DFT-r2SCAN run on Sc8Ta(001) slab in I4/mmm, thickness t = 9.0 Å finished: surface energy = 1.2 J/m2
PBEsol+D3(BJ)-ATM run on Ba2P(001) slab in Fd-3m, thickness t = 9.8 Å finished: surface energy = 0.5 J/m2
DFT-r2SCAN run on Hf2RhZn(110) slab in P4/mmm, thickness t = 4.6 Å finished: surface energy = 1.8 J/m2
MEAM (force field) run on Co7Pt6 in R-3m, (10-11) surface, 4.0 Å film finished: surface energy = 1.2 J/m2
PET-OMat-S (machine-learned potential) run on Ti4AlSiC2(11-20) slab in P-6m2, thickness t = 4.5 Å finished: surface energy = 2.3 J/m2
DFT-HSE06 run on Ti2Ni2Ga in P4/mbm, (101) surface, 9.6 Å film (remark: doubtful: it includes the strain energy of another functional's geometry) finished: surface energy = 2.1 J/m2
DFT-r2SCAN run on SrAu2Ag2 in I4/mmm, (100) surface, 8.3 Å film finished: surface energy = 0.9 J/m2
DFT-PBEsol run on RhPtPd4(001) slab in C2/m, thickness t = 12.6 Å finished: surface energy = 2.4 J/m2